Computed values

[r2SCAN with hybrid band edges] 4H-SiC with an a-In0.6Nb0.4O1.9 overlayer (remark: a learned potential made the glass): E_v(4H-SiC) - E_v(In0.6Nb0.4O1.9) = 2.20 eV
[r2SCAN+rVV10] P213 CoSi(111) on Fm-3m ZrO2(111): shortest interfacial contact distance = 1.94 angstrom, interfacial dipole shift = 0.53 eV
[r2SCAN+rVV10 with HSE06 band edges] chalcopyrite MgGeAs2 (101) with a tetragonal AgGaSe2 (101) overlayer, lattice match 2 (remark: this method missed its lab check): E_v(AgGaSe2) - E_v(MgGeAs2) = -0.27 eV, E_c(AgGaSe2) - E_c(MgGeAs2) = -0.40 eV
[r2SCAN+rVV10] cubic ScNiSb (110)/orthorhombic GeS (001) junction: work of separation W_sep = 1.33 J/m2, shortest interfacial contact distance = 2.21 angstrom, interfacial dipole shift = -0.64 eV
[r2SCAN+rVV10] L10 MnPt (110)/cubic InSb (110) junction (remark: this method failed a lab check: work of separation): work of separation W_sep = 1.84 J/m2
[r2SCAN with HSE06 band edges] Pd2Si on GaSb(001) (remark: this method failed a lab check: a barrier's change between two contacts on one III–V crystal; this method failed a lab check: a barrier's change between two nitrides or other such compounds on Si or Ge): n-type Schottky barrier = 0.35 eV, p-type Schottky barrier = 0.18 eV
[r2SCAN+rVV10] β-In2S3 (001)/tetragonal Cu2ZnGeS4 (001) junction: work of separation W_sep = 0.68 J/m2, shortest interfacial contact distance = 2.33 angstrom, interfacial dipole shift = 0.09 eV
[r2SCAN+rVV10 with HSE06 band edges] zircon-type ZrSiO4 (110) with a monoclinic AlGa3N4 (010) [wurtzite (11-20)] overlayer: E_v(AlGa3N4) - E_v(ZrSiO4) = 2.47 eV, E_c(AlGa3N4) - E_c(ZrSiO4) = -0.28 eV
[r2SCAN+rVV10 with HSE06 band edges] half-Heusler LiZnN (110) with a zinc-blende ZnTe (110) overlayer: E_v(ZnTe) - E_v(LiZnN) = 0.70 eV, E_c(ZnTe) - E_c(LiZnN) = 0.84 eV
[r2SCAN+rVV10] 2D heterostructure PtSe2/PtTeS: binding energy between the layers = 15.91 meV/Å^2, vertical distance between the layers = 3.219 angstrom, dipole-induced potential step at the interface = -0.258 eV
[r²SCAN] interfacial sulfur impurity on silicon lattice sites, NiSi2(001) on Si(001), 1.69·10¹⁴ at./cm² (remark: a lone dopant may differ; an idealized interface; this method failed its lab check): segregation energy from bulk Si = -0.61 eV, energy of segregation to the interface from within NiSi2 = -0.64 eV, energy to move the dopant from the silicon interior to the NiSi2 interior = 0.03 eV, change in n-type Schottky barrier height (doped − undoped) = -0.01 eV
[r2SCAN+rVV10] hexagonal Si3N4 (10-10)/tetragonal BaSrTi2O6 (100) [perovskite (110)] junction: work of separation W_sep = 1.68 J/m2, shortest interfacial contact distance = 1.63 angstrom, interfacial dipole shift = 1.10 eV